Calculated properties

[BLYP] Hf2PtNiGe2 in P-4m2: theoretical electronic band gap = 0.23 eV
[r2SCAN] La₂RuLi₃ in R3̄m, on the lattice of La2RuZn3: theoretical electronic band gap = 0.00 eV